Simulation summary

crystal, symmetry, case, method, remark, result
clean beta-phase Si3N4(0001) substrate after NO adsorption, -, "intact molecule, surface coverage 0.67 nm^-2", r2SCAN+rVV10, "the surface is metastable, as it has a lower form", "Q_Bader(adsorbate), net -0.60 e; vacuum level shift upon adsorption 0.08 eV; modulus of the adsorbate's Hirshfeld-projected spin magnetic moment 0.02 μB"
gas-phase conversion of HfCl3F to HfCl2F2 via protonolysis by HF with release of HCl, -, -, PBE0-D3(BJ)//ωB97X-D3(BJ), the same calculation in ωB97M-V missed its lab check on transition metals' reaction enthalpies, H(products) − H(reactants) at 298 K -18.3 kJ/mol
argutite (GeO2), -, "substitutional Ru on the Ge site (Ru_Ge), charge +1, spin 3/2, about D2h symmetry, nucleus: O with 3 Ge at 1.88 to 1.91 Å, 3.92 Å from the atom with the most spin, mean of 8 alike", DFT-HSE06, -, ¹⁷O principal hyperfine coupling constant (smallest in magnitude) -0.07 MHz; ¹⁷O principal hyperfine coupling constant (middle by magnitude) -0.11 MHz; largest-magnitude principal value of the ¹⁷O hyperfine tensor -1.22 MHz; core spin-polarisation contribution to A_iso(¹⁷O) 0.18 MHz
4H-SiC(000-1) slab with one H atom bonded to each top-layer C atom, -, "surface C atom (bonded to 3 Si, and to O of the adsorbate; level with the adsorbate-free surface's top heavy atom) beside reacted O2 (turned into HO2 (with H from the slab, on C)), adsorbed at a surface density of 1.02 × 10¹⁴ per cm²", r2SCAN ΔSCF on r2SCAN+rVV10 geometries, other products may be lower, "C 1s binding energy (referenced to the vacuum level of the adsorbate-free surface, calibrated to one measured line) 287.73 eV; binding energy offset of the carbon 1s photoemission peak from the substrate's own peak 1.84 eV; initial-state component of the C 1s binding energy shift with respect to the substrate line 1.57 eV; C 1s core-level shift from the substrate line (final-state part only) 0.27 eV"
monoclinic HfO2, P21/c, "Sr on Hf's site next to a vacancy of O, on the O site with 3 Hf neighbours at a mean 2.08 Å, net spin 0 μB at charge 0 and 1 μB at charge -1", HISS, "such barriers missed their lab check, and real ones can be far lower", Marcus activation energy for electron capture by the defect in charge state 0 0.00 eV
"hydroxylated monoclinic ZrO2(001), with 7.5 bridging OH per nm², after adsorbing 7.5 HF per nm²", -, "removal of one surface atom as H2O(g), 1.07 nm² cell", rev-vdW-DF2//r2SCAN+rVV10, "not checked against measurements; a rebuilt layer, which a real surface needn't reach; an upper bound", "lowest-energy removal cost among the sites examined, any ligands taken off the surface 0.92 eV"
"HNMe2 adsorbed on fluorinated MgO(111), with 13.1 bridging F per nm²", -, "coverage 1.09 per nm², intact", r2SCAN+rVV10, not checked against measurements, adsorption energy (negative if bound) -0.33 eV
near-interface Ge dangling-bond defect backed by one Ge and two Si at SiO2 on relaxed Si0.75Ge0.25(001), -, "0.9 Å into the Si0.75Ge0.25 from interface 1, total charge 0, reaction: Ge• + HF → Ge-F + H", DFT-r2SCAN, "one path at one site in one model; the released atom ends up bonded, not free; the products have a lower arrangement; not checked against measurements", "FS energy referenced to the separated reactants, neutral dangling bond and gas-phase HF 0.18 eV"
interphase-boundary diffusion of P along coincidence-matched Rh(111)/β-Si3N4(0001), -, "domain-matched at 25:3 surface unit cells, 30° twist, Si3N4 carrying strains of 2% and 2%", DFT-PBEsol, the same calculation in r2SCAN missed its lab check; an idealized interface, "Em of the P–vacancy complex on Rh sites, ∥ [-101] 2.15 eV; Em of the P–vacancy complex on Rh sites, ∥ [1-21] 2.15 eV; migration energy of the P interstitial or interstitialcy along [-101] 1.01 eV; migration energy of the P interstitial or interstitialcy along [1-21] 1.01 eV"
amorphous gallium zinc oxide with an atomic Ga:Zn ratio of 1:5, -, "78 O atoms, undefected host, quenched structure no. 4", r2SCAN with semicore states, such values missed their lab check; a learned potential made the glass, mean abs(C_Q) of O-17 over all sites 3.04 MHz; ⟨abs(C_Q)⟩ of ¹⁷O over the 25 sites with 3 metal–O bonds each 4.49 MHz; ⟨abs(C_Q)⟩ of ¹⁷O over the 53 sites with 4 metal–O bonds each 2.36 MHz
"Mo(110) with 0.5 ML O in threefold hollows, (2×1)", -, "band of the rock of CH3 bonded to Si (mixed with the antisymmetric Si-C stretch of CH3 bonded to Si; the 2nd highest in wavenumber of 3 such; 2 modes per cell) at the reacting site after the step SiMe3(NMe2) → SiMe3* + NMe2*, lateral cell size 1.1 nm²", r2SCAN+rVV10, such values missed their lab check in r2SCAN+rVV10; the product may have lower forms, harmonic band position averaged over modes with intensities as weights 758 cm^-1; ν̃_harm with H replaced by ²H 622 cm^-1
TiSi, Pnma, "free-standing 1.45 nm thick (010) film, 8 atomic layers", RPBE on rescaled r2SCAN geometries, this method missed its lab check on elements' work functions, work function Φ 3.82 eV
amorphous In-Ga-Zn-O (In:Ga:Zn = 1:2:1), -, "O atom (bonded to 1 In, 1 Ga and 1 Zn; 3.17 Å from the defect) at interstitial H (charge -1; as a hydroxyl; nearest metals Zn at 2.2 Å, Ga at 2.2 Å, In at 2.7 Å, Zn at 2.8 Å and Ga at 3.1 Å)", DFT-r2SCAN, "such values missed their lab check; a learned potential made the glass; metals trap two of the electrons, and in HSE06 such forms are almost never as stable as charge +1", ¹⁷O quadrupole coupling C_Q (eQV_zz/h) 5.35 MHz; EFG asymmetry parameter η 0.42
α-quartz SiO2, -, "Sn-vacancy pair (Sn_Si–Vac_Si), most favourable atomic arrangement for each defect charge", DFT-HSE06, depends on the cell's size; not checked against measurements, "rate of change of formation energy with (001) in-plane biaxial tensile strain at charge 0 -64 meV/%; lowest slope of formation energy vs. tensile strain among defect orientations, uniaxial stress along [100], charge 0 -76 meV/%; maximum ∂E_form/∂ε over orientations, uniaxial tension along [100] with lateral relaxation, charge state 0 13 meV/%"
amorphous In-Ga-Zn-O (In:Ga:Zn = 2:3:1), -, "O atom (bonded to 1 In, 1 Ga and 2 Zn; 2.96 Å from the defect) at an O vacancy holding one H (charge +1; as H on metal; the missing O was bonded to 2 Ga and 1 Zn; nearest metals Ga at 1.7 Å, Ga at 1.7 Å, Zn at 2.6 Å, Ga at 3.5 Å and Zn at 3.5 Å)", LAK on r2SCAN geometries, "such values missed their lab check; a learned potential made the glass; includes a lasting rearrangement of the glass; the sign means little, as η is near 1", ¹⁷O quadrupole coupling C_Q (eQV_zz/h) -3.00 MHz
amorphous InGaZnO4 (cooled at 3 K/ps), -, "O atom (bonded to 3 In and 1 Ga; 2.77 Å from the defect) at an O vacancy holding one H (charge +1; as H on metal; the missing O was bonded to 1 In, 1 Ga and 1 Zn; nearest metals Zn at 1.8 Å, In at 2.0 Å, Ga at 2.5 Å, Ga at 3.3 Å and In at 3.7 Å)", HSE06 on r2SCAN geometries, such values missed their lab check; a learned potential made the glass, ¹⁷O quadrupole coupling C_Q (eQV_zz/h) -1.72 MHz
Ru, P63/mmc, "ordered substitutional alloy with As occupying 1/16 of the Ru sites, cell formula Ru15As, SG P-6m2, charge 0, tensile axis [0001], other σij = 0", DFT-PBEsol, -, true stress at 12.5% elongation 35.5 GPa; true stress at 15% elongation 34.2 GPa
"solution-phase oxidation by ClO⁻ of the Si–Ge linkage in SiH3–GeH3 (a cluster mimicking SiGe, with water as solvent)", -, "3 extra explicit waters, c(etchant) = 1 mol/L, oxidation in one step", r2SCAN-D4/SMD//B3LYP-D4, "this method missed its lab check; only the oxidant's O transfer was searched, and its Cl transfer may be much faster; ωB97M-V's barriers for Ge and SiGe are far above those from measured etch rates", ΔG‡ at 25 °C (maximum rise in G from the reactants or any prior minimum) 31.8 kJ/mol; per-bond log10 TST rate (rate in s⁻¹) for 1 M etchant at T = 25 °C 7.2
α-Al2O3(0001) hydroxylated to 15.3 bridging OH/nm², -, "reaction O-H* + Si(OMe)4 → O-Si(OMe)3* + MeOH (first ligand exchange), periodic cell with a 1.37 nm² cross section", HSE06-D3(BJ)//r2SCAN+rVV10, r2SCAN+rVV10 missed its lab check on barriers, "activation energy from the adsorbed state 0.77 eV; saddle-point energy relative to the reactant asymptote -0.12 eV; reverse barrier from the adsorbed products 1.21 eV; overall Ea (max. rise from any state to a later state, incl. desorption) 0.77 eV"
W, Im-3m, "Sc on W's site at the 1/2⟨111⟩ 71° mixed dislocation, Burgers vector 1/2⟨111⟩, line along ⟨111⟩, glide plane (110), one defect per 8.2 Å of line", r2SCAN on PBEsol geometries, this method missed its lab check, binding energy to the dislocation (positive = attractive) 0.83 eV
the fourth transition state in the aqueous cleavage of the Si-N bond of SiF3-NHSi(NH2)3 (a cluster model of silicon nitride) by acid hydrolysis with H3O⁺, -, "3 further explicit waters, etchant at 1 mol/L, associative path; at this point: Si-N breaks", B3LYP-D4/C-PCM, -, interatomic distance r(Si-N) for the bond to the departing group 2.317 Å; magnitude of the imaginary wavenumber 138 cm^-1
rutile SnO2, -, "substitutional Co on the Sn site (Co_Sn), charge 0, spin 1/2, about D2h symmetry, nucleus: Sn with 6 O at 2.06 to 2.07 Å, 5.74 Å from the atom with the most spin, mean of 8 alike", DD-PBE0 on HSE06 geometries, the isotropic part lacks core polarization, ¹¹⁹Sn isotropic hyperfine parameter -4.00 MHz; ¹¹⁹Sn dipolar hyperfine coupling T (A∥ = a_iso + 2T) -0.10 MHz
a shorted capacitor of polar (Pca21) Hf0.5Zr0.5O2 (001) between W(110) electrodes, -, "8 cation planes thick, ordered alloy, bcc W strained to fit the film, abrupt single-domain model, polarization counted from cubic fluorite, with 1/2 O removed and 1/2 F added for each outermost cation at its top interface, polarized toward the top interface", PBEsol on r2SCAN+rVV10 geometries, not checked against measurements, electric field in the film perpendicular to the interfaces (positive in the polarisation direction) 1.8 MV/cm
2H-AlN, -, "Hf-vacancy pair (Hf_Al–Vac_N), charge -1, spin 1/2, about C1 symmetry, nucleus: Al with 3 N at 1.93 to 1.96 Å, 2.84 Å from the atom with the most spin", DFT-HSE06, the isotropic part lacks core polarization, isotropic hyperfine parameter a for ²⁷Al 190 MHz; axial part b of the aluminum-27 hyperfine interaction (A∥ = A_iso + 2b) 14.2 MHz